First-principles data

compound	space group	system	method	result
MoCuAl	Fmmm, orthorhombic	constrained to the RuCuAl lattice	r²SCAN	mean nearest-neighbor separation 2.422 Å; Mo-site bond length averaged over the 13 nearest neighbours 2.766 Å
AgNi2VS4	P-42m, tetragonal	+2.4% [110] uniaxial strain, lateral dimensions fixed	r²SCAN	mean nearest-neighbor separation 2.258 Å; minimum first-shell distance around Ni 2.233 Å; distance from Ni to its farthest first-shell neighbor 2.239 Å
Ba3HfZr2O9	P-3m1, trigonal	[0001]–[11-20] shear strain: +3.38%	HSE06	mean nearest-neighbor separation 2.251 Å; minimum first-shell distance around O 2.061 Å; distance from O to its farthest first-shell neighbor 2.127 Å
Ga3PO7	R3m, rhombohedral	constrained to the Al3PO7 lattice	r²SCAN	mean nearest-neighbor separation 1.670 Å; Ga-site bond length averaged over the 5 nearest neighbours 1.875 Å